First-principles data

- B5N2P2As (I-4m2), Zn substituting for B (next to 2 N), 1 in 25: GFN1-xTB (tight binding) calculated gap between filled and empty levels 0.000 eV
- CN2Sc6 (C2/m, #12), (100) slab, film 6.9 angstroms in thickness: LDA (remark: doubtful: it includes the strain energy of another functional's geometry) surface energy 1.4 J/m²
- SrMg5Zn2 (Immm), In substituting for Mg (10-fold site), 1 in 15: r2SCAN substitution energy -0.5 eV
- ClPd6Se7 (P2_1/m, #11), middle pair: LDA density of states within about 0.4 eV of the Fermi level 0.578 states/eV per atom
- AlHf4P (I422, #97), (100) slab, film 13.1 angstroms in thickness: HISS calculated band gap 0.0 eV
- GaSbSe2Te (Pm, #6), two-dimensional structure, 2L: v2-sregTM (remark: doubtful) electron affinity 5.4 eV
- Al3NiRh2 (P4/mmm, #123), neutral aluminum-site vacancy (V(Al)) (14-fold site), 24-atom host supercell, chemical potentials taken from the elemental phases: PBEsol formation energy 2.6 eV
- AuCuMgY (F-43m, #216): HSE06 density of states within about 0.4 eV of the Fermi level 0.536 states/eV per atom
- Hf6Ta4Ga5Ge (C2/m), close pair: r2SCAN shortest distance between the two Ge atoms 3.235 Å
- Na2SnF6 (P42/mnm), neutral Na interstitial, 36-atom cell: HSE06 calculated widest gap near the Fermi level 7.039 eV, calculated gap between filled and empty levels 0.000 eV
- Ga4Mn3 (R-3m, #166), neutral manganese-site vacancy (V(Mn)) (14-fold site), 28 atoms per supercell: HISS density of states within about 0.4 eV of the Fermi level 0.263 states/eV per atom, spin polarisation near the Fermi level -15.10 %, net spin moment of the cell 39.72 μB, largest spin moment on one atom 3.877 μB
- ZrIrIn5 (P4/mmm), Hf substituting for Zr, 1 in 4: HSE06 substitution energy 0.7 eV
- LaCu2P2, (10-11) film, about 12 Å thick (on the ordered crystal's own axes), with Hf for the outermost La: PBEsol work function 5.0 eV
- Zr8CN2 (C2/m), (010) surface, 11.5 Å film: r2SCAN surface energy 2.0 J/m²
- Bi4CsK2RbSr4 (I4mm, #107): PET-OMat-S (machine-learned potential) bulk modulus 14 GPa
- Cu3SbSe4 (Pmn2_1, #31): PBEsol+D3(BJ) density of states within about 0.4 eV of the Fermi level 0.405 states/eV per atom